Computed values

## amorphous In-Zn-O with In:Zn = 1:2, O atom (bonded to 2 In and 2 Zn; 2.83 Å from the defect) (the lower in coupling of 2 such) at an O vacancy holding one H (charge -1; as H on metal; the missing O was bonded to 1 In and 3 Zn; nearest metals Zn at 1.9 Å, Zn at 2.1 Å, In at 2.3 Å, Zn at 2.4 Å and Zn at 2.8 Å)
HSE06 on r²SCAN geometries results
remark: such values missed their lab check; a learned potential made the glass; it may ionize in a larger cell; metals trap two of the electrons, and in HSE06 such forms are almost never as stable as charge +1
C_Q (e²qQ/h) of ¹⁷O: -1.73 MHz